Compound & Case & Method & Remark & Result \\
\hline
amorphous In-Ga oxide (In:Ga = 1:5) & O atom (bonded to 1 In and 2 Ga; 2.99 Å from the defect) at interstitial H (charge -1; as H on metal; nearest metals Ga at 1.7 Å, In at 1.8 Å, Ga at 2.3 Å, In at 2.8 Å and Ga at 3.6 Å) & r2SCAN & not checked against measurements; a learned potential made the glass; usually not the lowest form at this charge; without the cell's charged background, about 0.2 eV higher per unit of positive charge; with the core hole its sign may differ & initial-state O 1s core-level binding energy shift relative to the O average in the defect-free film 0.43 eV; initial-state contribution to the O 1s binding energy shift, referenced to the same atom with no defect present 0.23 eV \\
InGaZnO4 quenched into the amorphous state at 3 K ps⁻¹ & O vacancy holding two H (charge 0) & r2SCAN & not checked against measurements; a learned potential made the glass; with the core hole its sign may differ; some sites include a lasting rearrangement of the glass & mean of 8 per-site averages of the initial-state O 1s XPS binding energy shift for oxygen within 4 Å of the defect, with respect to the same atoms in its absence 0.00 eV; O 1s core-level shift ΔE_B in the initial-state approximation, averaged over all O within 4 Å of the defect and referenced to those atoms without the defect (lowest value among 8 sites) -0.13 eV; initial-state ΔE_B(O 1s) (mean for the defect's O neighbors within 4 Å, referenced to the same atoms in the defect-free cell, highest of 8 sites) 0.15 eV; site-to-site 1σ variation in the initial-state O 1s CLS for 8 sites, each an average over O within 4 Å of the defect, relative to the same atoms without the defect 0.10 eV \\